Calculated properties

Crystal	Space group	Case	Method	Remark	Result
gas-phase dissociative ionization e⁻ + nBuNH2 → nPr + CH2NH2⁺ + 2 e⁻	-	parent molecule: butylamine	r2SCAN-D4//ωB97X-D3(BJ)	-	thermodynamic energy threshold E_thr at 0 K 9.51 eV
amorphous mixed oxide of indium, gallium and zinc in the atomic proportions 2:1:2	-	O atom (neighbours Ga at 1.81 Å (which has 4 O), Ga at 1.88 Å (5 O), Zn at 1.93 Å (5 O)), defect-free, quenched sample 3, 1 eV broadening, energy scale calibrated to ZnO's measured peak	LAK with a full core hole on r2SCAN geometries	not checked against measurements; a learned potential made the glass	O K-edge absorption cross section at the 1st of 3 peaks 1.17 Mb; X-ray absorption cross-section σ at the 2nd of 3 O K-edge peaks 0.81 Mb; O K-edge absorption cross section at the 3rd of 3 peaks 0.36 Mb
a free-standing (011) film of 8 cation layers cut from polar orthorhombic (Pca21) ZrO2	-	polar axis c, with 1 HCl taken up on each face per 38 Å² cell	r2SCAN+rVV10	not checked against measurements; it may have no barrier to the lower form; sensitive to the arrangement of H; only metastable	difference in vacuum energy level, positively poled face minus negatively poled face -1.82 eV
gaseous MnF2	-	name: manganese difluoride	CCSD(T)//ωB97X-D3(BJ)	not checked against measurements	IP_vert 11.90 eV; ionization energy (adiabatic) 11.34 eV
the aqueous reaction H2O + H6N2O2Si2 (SMILES O[Si]1(O)N[SiH2]N1) → Si(OH)3(NHSiH2NH2)	-	undissociated molecules at 1 mol/L in pure water, no explicit solvent	ωB97M-V/C-PCM//B3LYP-D4	checked against only a few measurements	ΔG at 25 °C -92.8 kJ mol⁻¹
amorphous Si₃N₄ slab terminated by F (4.3 per nm²) and NH (4.3 per nm²)	-	reaction N-H* + RuO4 → N-RuO3(OH)*, 1.16 nm² cell, gas at 10 Pa	transition-state theory on r2SCAN+rVV10	this method missed its lab check on sticking probabilities; a lower path may exist; a structure isn't fully relaxed; its edge-sharing tetrahedra may be unusually reactive; one patch of a glass that a learned potential made; the product can fall back, so it assumes a further step that takes 1 s; the slab has a lower form; with estimated vibrations	log10 of the site-normalised net rate (s⁻¹) at 150 °C, parallel reactions not considered -20.8; log10 of the site-normalised net rate (s⁻¹) at 250 °C, parallel reactions not considered -19.4; log10 of the site-normalised net rate (s⁻¹) at 350 °C, parallel reactions not considered -18.4; log10 of the site-normalised net rate (s⁻¹) at 450 °C, parallel reactions not considered -17.6
CH₄/fluorinated α-Al₂O₃(0001) (15.3 bridging F nm⁻²)	-	coverage 0.73 per nm², intact	r2SCAN+rVV10	-	minimum nonbonded C(ads)···F(surf) distance 3.17 Å; largest change in C-H bond length on adsorption 0.001 Å
cubic ZrN (zirconium nitride)	Fm-3m	substrate-free layer, 0.92 nm thick, parallel to the (100) plane, 4 atomic layers	RPBE on rescaled r2SCAN geometries	not checked against measurements	per-atom excess energy E_exc vs. bulk (0 K) 0.205 eV per atom; (E − E_bulk)/A at 0 K (A the nominal surface area) 1.23 J m⁻²
reaction WCp2* → W(Cp)* + (Cp)* on W(110)	-	-	r2SCAN+rVV10//rev-vdW-DF2	this method puts whole depositions too far uphill	reaction energy with each species adsorbed separately 0.02 eV
gaseous B(vinyl)3	-	name: trivinylborane	binary-encounter-Bethe (BEB) theory on Hartree-Fock orbitals with an ωB97M-V threshold	not checked against measurements	maximum total electron ionization cross section σ_max 16.2 Å²; electron energy at the ionization cross section maximum 72 eV
the aqueous cleavage of the Al-O bond of Al(OH)2(H2O)-OAl(OH)2(H2O) (a cluster model of Al2O3) by oxalic acid	-	3 further explicit waters, etchant at 1 mol/L, a path on which the metal first binds the new group	ωB97M-V/C-PCM//B3LYP-D4	this method missed its lab check; no saddle was found, so a constrained structure stands in for it; includes the metal's uptake of water; the metal may hold too few waters; forms with a further bridge, which can be much lower, were left out	Gibbs free energy of TS2 (Al–O bond formation) relative to the separated reactants at 25 °C -10.8 kJ mol⁻¹
an isolated pair of neutral Ti atoms	-	lowest electronic state found, relative to the separate atoms	scalar-relativistic MP2	not checked against measurements; far from CCSD(T), as second order isn't enough	energy relative to the separated atoms at R = 1.2 Å 20.14 eV; energy relative to the separated atoms at R = 1.3 Å 9.634 eV; energy relative to the separated atoms at R = 1.4 Å 3.178 eV; energy relative to the separated atoms at R = 1.6 Å -3.001 eV; energy relative to the separated atoms at R = 1.8 Å -5.338 eV
clean (100) surface of silicon with p(2×2) ordering of buckled dimers	-	F atom (bonded to Si of the surface; F-surface Si 1.60 Å) of reacted NF3 (split into N (on Si) and 3 × F (on Si)), coverage 0.85 per nm²	r2SCAN+rVV10	other products may be lower	height relative to the topmost heavy atom of the surface before adsorption 1.1 Å
alpha-quartz silica	-	Mg–C complex (MgSi–CO), charge -1, spin 1/2, about C1 symmetry, nucleus: Si with 3 O at 1.63 to 1.65 Å and 1 C at 1.79 Å, 1.79 Å from the atom with the most spin	r2SCAN on HSE06 geometries	-	spin-up minus spin-down electron count in the atom's Voronoi cell 0.051 electrons
extra Co atom in porous OSG (SiCOH) with CH3:Si = 2:3	-	mean over cells' lowest sites	HSE06 on r2SCAN geometries	not checked against measurements; the glass is a bond-switching model; this method may prefer other sites	donor level (+1/0) above Ev 4.51 eV; acceptor level (0/-1) above Ev 5.62 eV
GaAs (gallium arsenide)	-	Li interstitial (Liᵢ), in the lowest form on its migration path	DFT-PBEsol	a rival form or path lies close; the same calculation in r2SCAN missed its lab check	V_rel (q = +1, EF = VBM) 9.6 Å^3; charge-state +1 relaxation volume, Fermi level pinned to the conduction band edge 26.7 Å^3